{"formula": "MoW2S5Te", "sg": "Cm", "xc": "PBE+D3(BJ)", "harmonic mean of the directional hole effective masses [m_e]": 0.819}
{"formula": "Al5P3As2", "sg": "Imm2", "xc": "vdW-DF-cx", "harmonic mean of the directional hole effective masses [m_e]": 0.303}
{"formula": "Mg2PbIBr5", "sg": "Pm", "xc": "PBE+D3(BJ)", "harmonic mean of the directional hole effective masses [m_e]": 1.709, "energy of mixing ΔE_mix (reference states: PbMg2I6 and PbMg2Br6, both in space group R3m) [meV/atom]": 10.72}
{"formula": "Hf3S3TeSe2", "sg": "P31m", "xc": "GLLB-SC", "harmonic mean of the directional hole effective masses [m_e]": 0.309}
{"formula": "SrPbZr2O6", "sg": "P4mm", "xc": "DFT-PBE", "harmonic mean of the directional hole effective masses [m_e]": 0.636}
{"formula": "2H-SnS2", "xc": "DFT (LDA)", "harmonic mean of the directional hole effective masses [m_e]": 0.624}
{"formula": "Mg8S6TeSe", "sg": "Pm", "xc": "DFT-PBEsol", "remark": "doubtful", "harmonic mean of the directional hole effective masses [m_e]": 0.674}
{"formula": "NbTaYLaO8", "sg": "C2", "xc": "DFT-PBEsol", "harmonic mean of the directional hole effective masses [m_e]": 1.971, "energy of mixing ΔE_mix (reference states: LaYNb2O8 and LaYTa2O8, both in space group C2) [meV/atom]": 0.007}
{"formula": "Bi2Sb2Se3Te2S", "sg": "Pm", "xc": "PBEsol+D3(BJ)", "remark": "doubtful: the gap is so narrow that the bands may be inverted", "harmonic mean of the directional hole effective masses [m_e]": 0.122}
{"formula": "LiNa7Se4", "sg": "P-43m", "xc": "r2SCAN+D3(BJ)", "harmonic mean of the directional hole effective masses [m_e]": 0.857, "Voigt–Reuss–Hill shear modulus [GPa]": 16.57, "E_VRH [GPa]": 41.73, "highest Gamma-point phonon wavenumber of the calculated cell [cm⁻¹]": 274.5, "energy of mixing ΔE_mix (reference states: Li2Se and Na2Se, both in space group Fm-3m) [meV/atom]": 19.86, "Poisson's ratio (Hill)": 0.259}
{"formula": "Sc4InN5", "sg": "C2/m", "xc": "DFT-PBE", "harmonic mean of the directional hole effective masses [m_e]": 0.530}
{"formula": "ZrHf3SSe7", "sg": "Cm", "xc": "PW91", "remark": "doubtful: the gap is so narrow that the bands may be inverted", "harmonic mean of the directional hole effective masses [m_e]": 0.295}
{"formula": "Al4P3N", "sg": "P-43m", "xc": "DFT-PBEsol", "harmonic mean of the directional hole effective masses [m_e]": 0.398, "Voigt–Reuss–Hill shear modulus [GPa]": 54.90, "E_VRH [GPa]": 140.1, "highest Gamma-point phonon wavenumber of the calculated cell [cm⁻¹]": 517.2, "energy of mixing ΔE_mix (reference states: AlN and AlP, both in space group F-43m) [meV/atom]": 168.6, "Poisson's ratio (Hill)": 0.276}
{"formula": "Se2SiO6", "sg": "P21/c", "xc": "rSCAN", "harmonic mean of the directional hole effective masses [m_e]": 2.485}
{"formula": "ZnSn3O4", "sg": "Pmm2", "xc": "DFT (LDA)", "harmonic mean of the directional hole effective masses [m_e]": 0.675, "Voigt–Reuss–Hill shear modulus [GPa]": 21.86, "E_VRH [GPa]": 54.63}
{"formula": "Ag3NaGe2S6", "sg": "P1", "xc": "DFT (r2SCAN)", "remark": "doubtful", "harmonic mean of the directional hole effective masses [m_e]": 3.146}
{"formula": "Ga2ScInO6", "sg": "R3", "xc": "DFT (r2SCAN)", "remark": "doubtful", "harmonic mean of the directional hole effective masses [m_e]": 1.924}
{"formula": "In3GaSe4", "sg": "Pm", "xc": "r2SCAN+D3(BJ)", "harmonic mean of the directional hole effective masses [m_e]": 0.238}
{"formula": "Zn5CdS4Te2", "sg": "Cm", "xc": "GLLB-SC", "remark": "doubtful", "harmonic mean of the directional hole effective masses [m_e]": 0.569}
{"formula": "Zn2SiGeAs4", "sg": "I-4", "xc": "DFT-PBEsol", "harmonic mean of the directional hole effective masses [m_e]": 0.106, "Voigt–Reuss–Hill shear modulus [GPa]": 42.20, "E_VRH [GPa]": 105.8, "highest Gamma-point phonon wavenumber of the calculated cell [cm⁻¹]": 378.7, "Poisson's ratio (Hill)": 0.254, "vL (polycrystal) [km/s]": 5.031}
{"formula": "Ga3InTl4Se8", "sg": "P-42m", "xc": "DFT-PBEsol", "harmonic mean of the directional hole effective masses [m_e]": 0.461, "energy of mixing ΔE_mix (reference states: TlInSe2 and TlGaSe2, both in space group I4/mcm) [meV/atom]": 3.333}
{"formula": "GaInSSe", "sg": "R3m", "case": "2D sheet, 3 ML", "xc": "PBE+D3(BJ)", "harmonic mean of the directional hole effective masses [m_e]": 1.845}
{"formula": "WSSe", "sg": "R3m", "case": "2D sheet, 2 ML", "xc": "DFT-PBEsol", "harmonic mean of the directional hole effective masses [m_e]": 1.089}
{"formula": "SnGe2N4", "sg": "Pm", "xc": "DFT-PBEsol", "remark": "doubtful", "harmonic mean of the directional hole effective masses [m_e]": 1.850}
{"formula": "InS", "sg": "P63/mmc", "case": "2D sheet, 2 ML", "xc": "DFT (LDA)", "harmonic mean of the directional hole effective masses [m_e]": 2.459}
{"formula": "Cu2SO4", "sg": "Fddd", "case": "2D sheet, 3 ML", "xc": "r2SCAN+D3(BJ)", "harmonic mean of the directional hole effective masses [m_e]": 6.404}
{"formula": "NiHfO3", "sg": "R-3", "xc": "LDA+U", "harmonic mean of the directional hole effective masses [m_e]": 1.440, "maximum local spin moment [Bohr magnetons]": 1.731}
{"formula": "HfGe2Si3N8", "sg": "Cm", "xc": "DFT-PBE", "harmonic mean of the directional hole effective masses [m_e]": 0.628}
{"formula": "Sr4H3F5", "sg": "P-43m", "xc": "DFT (r2SCAN)", "harmonic mean of the directional hole effective masses [m_e]": 4.787, "Voigt–Reuss–Hill shear modulus [GPa]": 33.16, "E_VRH [GPa]": 83.93, "highest Gamma-point phonon wavenumber of the calculated cell [cm⁻¹]": 917.3, "energy of mixing ΔE_mix (reference states: SrF2 and SrH2, both in space group Fm-3m) [meV/atom]": 2.932, "Poisson's ratio (Hill)": 0.266}
{"formula": "Sb2SeSI2", "sg": "Pmn21", "xc": "RPBE", "harmonic mean of the directional hole effective masses [m_e]": 0.770}
{"formula": "GaAlIn2O6", "sg": "R3", "xc": "DFT-PBE", "remark": "doubtful", "harmonic mean of the directional hole effective masses [m_e]": 1.903}
{"formula": "Zr2SSe3", "sg": "Cm", "case": "2D sheet, 2 ML", "xc": "r2SCAN+D3(BJ)", "harmonic mean of the directional hole effective masses [m_e]": 0.216}